DFT results

Ag at the Σ3 (112)[1-10] symmetric tilt grain boundary (coherent twin) in bcc Mo, substitutional at Mo site, 2.74 solute atoms/nm²
functional: PBEsol + Landauer transport
remark: the same calculation in r2SCAN missed its lab check on pure metals' clean boundaries; may not be converged
excess specific resistance relative to the clean boundary: 0.136 fΩ m²
RA: 0.784 fΩ m²
1 − T̄ (T̄ = mean electron transmission probability): 49.3 %
Landauer conductance per unit cross-sectional area: 0.6284 ×10¹⁵ S/m²

Zn at the Σ17 (410)[001] symmetric tilt grain boundary in fcc Cu, substitutional at Cu site, 1.26 solute atoms/nm²
functional: LAK + Landauer transport
remark: the same calculation in r2SCAN missed its lab check on pure metals' clean boundaries; may not be converged
excess specific resistance relative to the clean boundary: -0.010 fΩ m²
RA: 0.123 fΩ m²
1 − T̄ (T̄ = mean electron transmission probability): 12.3 %
Landauer conductance per unit cross-sectional area: 0.9935 ×10¹⁵ S/m²